Computed values

Crystal, Symmetry, Functional, Assured HSE06 complexity factor for holes, Assured hole density-of-states effective mass (HSE06) [m₀], "min[E_CB2(k) − E_CB1(k)] for k near the CBM (HSE06, up to 5 eV) [eV]", "HSE06 max(⟨me*⟩, ⟨mh*⟩) [m₀]", Contrast in directionality between electrons and holes with the HSE06 hybrid functional
tetragonal radium zinc nitride Ra2ZnN2, #139, HSE06, 2.8, 1.49, 0.91, 0.81, 23.4